Calculated properties

DFT (r2SCAN) gives a Ga atom (bonded to 4 O; 3.83 Å from the defect) at an O vacancy holding two H (charge 0; as two H on metals; the missing O was bonded to 2 In and 1 Ga; nearest metals Ga at 1.8 Å, In at 2.3 Å, Zn at 2.8 Å, In at 2.9 Å and Zn at 3.5 Å) in amorphous InGaZnO4 quenched at 270 K/ps (remark: such values missed their lab check; a learned potential made the glass; includes a lasting rearrangement of the glass) a quadrupole coupling C_Q of ⁷¹Ga of -18.1 MHz and a field-gradient asymmetry η of 0.73.